Simulation summary

amorphous oxide with a metal composition of In:Ga:Zn = 4:1:1, O atom (bonded to 4 In; to 3 In without the defect; 2.82 Å from the defect) at interstitial H (charge -1; as H on metal; nearest metals Zn at 1.7 Å, In at 2.3 Å, In at 2.4 Å, In at 2.5 Å and In at 3.0 Å)
functional: HSE06 on r²SCAN geometries
remark: such values missed their lab check; a learned potential made the glass; usually not the lowest form at this charge; includes a lasting rearrangement of the glass
NQCC C_Q for ¹⁷O: -3.30 MHz

a-Ga<sub>2</sub>O<sub>3</sub>, O atom (bonded to 4 Ga; to 3 Ga without the defect; 3.09 Å from the defect) at interstitial H (charge -1; as a hydroxyl; nearest metals Ga at 2.6 Å, Ga at 2.6 Å, Ga at 2.8 Å, Ga at 2.8 Å and Ga at 2.9 Å)
functional: r2SCAN
remark: not checked against measurements; a learned potential made the glass; metals trap two of the electrons, and in HSE06 such forms are almost never as stable as charge +1; without the cell's charged background, about 0.2 eV higher per unit of positive charge; with the core hole its sign may differ
initial-state ΔBE(O 1s) vs. the O mean in the defect-free film: -0.19 eV
initial-state chemical shift of the O 1s XPS binding energy from the same atom's defect-free value: -0.24 eV

interstitial fluorine in amorphous indium gallium zinc oxide (In:Ga:Zn = 1:3:2), site where it relaxes to a fluoride ion in the -1 charge state, d(F–Zn) = 2.04 Å, d(F–In) = 2.22, 2.23 Å, E<sub>F</sub> = E<sub>C</sub>, μ_F = ½E(F<sub>2</sub>)
functional: r2SCAN
remark: a learned potential made the glass; not checked against measurements; one site in one model
formation energy of the defect in the -1 charge state: -3.45 eV

wurtzite GaN [P63mc], interstitial W, net spin 1 μB at charge +1 and 0 μB at charge 0
functional: HSE06
remark: the same atoms are lower as another defect
(1+/0) thermodynamic transition level above the valence band edge: 2.76 eV
(1+/0) thermodynamic transition level below the conduction band edge: 0.45 eV

gas-phase dissociation AlH(nBu)⁺ → AlH + nBu⁺ (rearranged)
functional: ωB97M-V//ωB97X-D3(BJ)
remark: not checked against measurements
dissociation energy D_0: 2.79 eV

polar orthorhombic (Pca21) HfO<sub>2</sub> with Mg on 3.12% of the cation sites and compensating vacancies on 1.56% of the O sites, (001) film, +1% biaxial strain, Hf<sub>31</sub>MgO<sub>63</sub> SQS cell, homogeneous polarization switching with polar and spacer layers interchanged
functional: HSE06 on r²SCAN+rVV10 geometries
remark: not checked against measurements
polarisation switching barrier: 30.8 meV per formula unit

gas-phase silylation MoO2(acac)2 + Si2H6 → MoO2(SiH3)(acac) + SiH3OC(CH3)(CHC(CH3)(O)), acac: acetylacetonate
functional: ωB97M-V//ωB97X-D3(BJ)
remark: not checked against measurements; a species has a lower, rearranged form
Δ<sub>r</sub>H(298 K): 49.5 kJ mol⁻¹
Δ<sub>r</sub>G(100 °C, 1 bar): 35.0 kJ mol⁻¹
Δ<sub>r</sub>G(200 °C, 1 bar): 31.2 kJ mol⁻¹
Δ<sub>r</sub>G(300 °C, 1 bar): 27.4 kJ mol⁻¹
Δ<sub>r</sub>G(400 °C, 1 bar): 23.7 kJ mol⁻¹

thermal ALD of Rh on Rh(211) from Rh(C2H4)2(acac), then HCOOH, doses: 10 Pa for 2 s then 100 Pa for 10 s, with 5 s purges, acac: acetylacetonate
functional: a mean-field microkinetic model on r²SCAN+rVV10//rev-vdW-DF2 (worse than guessing on published processes)
remark: this model missed its lab check; every site acts as a step edge in the model; the model has no sink for the precursor's carbon, so any that stays limits growth; the slab's lower magnetic state isn't used; self-limited growth, with solid C favoured; not yet steady
net Rh atom uptake per ALD cycle at 200 °C: 0.57 atoms/nm²